## EtOH adsorbed on bare Si(100), with buckled dimers (p(2×2)), coverage 0.85 per nm², intact
CCSD(T)-corrected RPA+rSE//r2SCAN+rVV10 results
remark: this method missed its lab check
adsorption energy (negative if bound): -1.29 eV

## low-density amorphous InGaZnO4 (4.75 g/cm³), Ga atom (bonded to 4 O; 3.33 Å from the defect) at an O vacancy holding two H (charge +2; as one H on metal and a hydroxyl; the missing O was bonded to 1 In, 1 Ga and 1 Zn; nearest metals Ga at 1.8 Å, In at 2.1 Å, Zn at 2.6 Å, Ga at 3.1 Å and Zn at 3.8 Å)
r²SCAN results
remark: not checked against measurements; a learned potential made the glass; without the cell's charged background, about 0.2 eV higher per unit of positive charge; with the core hole its sign may differ
initial-state Ga 1s core-level binding energy shift relative to the Ga average in the defect-free film: -0.20 eV
defect-induced initial-state shift in the Ga 1s binding energy of the same atom: 0.06 eV

## the reaction Ti(N(CH3)2)2* → Ti(N(CH3)2)* + N(CH3)2* on Si-terminated C54-TiSi2(111)
RPBE//rev-vdW-DF2 results
remark: this method puts whole depositions too far uphill
Δ_rE for separately adsorbed species: -0.09 eV

## two H at a single O vacancy site in amorphous In Ga Zn oxide with In, Ga and Zn in the atomic ratio 2:1:3, mean across sites
HSE06 results
remark: a learned potential made the glass; not checked against measurements
lowest barrier for a single H hop between metal atoms, charge state 0: 0.65 eV

## aqueous half-reaction [SnCl3(OH)(H2O)2] + 2 e⁻ ⇌ [SnCl3(OH)]²⁻ + 2 H2O
ωB97M-V/SMD//B3LYP-D4 with 12 explicit outer waters plus a DLPNO-CCSD(T) correction found without them results
remark: the method's mean absolute error on like measurements is 0.09 V; a species often fell apart among outer waters
E° vs SHE: -0.16 V

## a single Pt adatom on bare TiN(100)
r2SCAN+rVV10 results
remark: the program warned about an electronic state
adatom–N bond length (shortest) at the lowest-barrier diffusion transition state: 2.30 Å
vertical distance above the clean surface's outermost atom at the saddle of the minimum-barrier hop: 1.94 Å
Bader charge at the transition state for the most favourable hop: -0.72 e
magnitude of the Hirshfeld atomic spin population N↑ − N↓ of the adatom at the easiest hop's saddle point: 0.23 μ_B

## Ti-doped t-HfO2 (P42/nmc, 6.25% Ti on cation sites), epitaxial constraint: polar phase (111), biaxial strain 0%, orientation of lowest energy for this phase, 1 SQS, Hf30Ti2O64
r2SCAN+rVV10 results
remark: the tetragonal cell is distorted, and is tetragonal only on average
average Born effective charge of Ti: 5.09 e
average Born effective charge of Hf: 5.25 e
average Born effective charge of O: -2.62 e

## Ca-Zr co-doped wurtzite GaN with 4.17% Ca and 4.17% Zr on the cation sites, unstressed, disorder represented by a single Ga44Ca2Zr2N48 quasirandom cell
PBEsol results
remark: not checked against measurements
kt²: 2.7 %